Simulation summary

ωB97M-V/SMD//B3LYP-D4 gives the aqueous cleavage of the Si-Si bond of Si(BH3⁻)(SiH3)(OH)-SiH3 (a cluster model of silicon with boron) by OH⁻ (3 further explicit waters, etchant at 1 mol/L, associative path) (remark: this method missed its lab check; in ωB97M-V/SMD it lies below a neighboring minimum, so is no barrier from that side; continuum solvation is poor at so high a charge) a ΔG‡ of TS2 (Si–Si scission, 25 °C) measured from the separated reactants of 58.8 kJ/mol.
HSE06-D3(BJ)//r²SCAN+rVV10 predicts that tetrakis(dimethylamido)zirconium adsorbed on a full inhibitor layer of (dimethylamino)trimethylsilane (bound by SiMe3(NMe2) + H* → SiC3H9* + C2H7N; 3.0 per nm²), less one molecule per cell, on hydroxylated ZrO2(-111) in the monoclinic phase, with 4.5 bridging OH/nm² (1.33 nm² surface unit cell) (remark: not checked against measurements; includes a rearrangement of the surface) has an adsorption energy of the intact molecule, negative when bound of -1.34 eV.
LC-ωPBE-D3(BJ)/SMD//B3LYP-D4 predicts that the aqueous cleavage of the Zr-O bond of Zr(OH)3-OSi(OH)3 (a cluster model of a silicate of Zr) by HF2⁻ (3 further explicit waters, etchant at 1 mol/L, a path on which the metal first binds the new group) (remark: this method missed its lab check; the metal has fewer neighbors than in many solids, so may react far more easily than its film; the metal may hold too few waters; ωB97M-V's barriers on metals are below measured ones; forms with a further bridge, which can be much lower, were left out) has a Gibbs free energy of activation ΔG‡ at 25 °C for the greatest climb from the reactants or any previously reached minimum of 52.5 kJ/mol and a log10(k_Eyring/s⁻¹) per bond at 25 °C with 1 mol/L etchant of 3.6.
PBE0-D3(BJ)//ωB97X-D3(BJ) predicts that Cl⁻ production by DEA to gas-phase HfCl4 with HfCl3 as the neutral fragment (remark: not checked against measurements) has a thermodynamic threshold (T = 0 K) of 1.66 eV.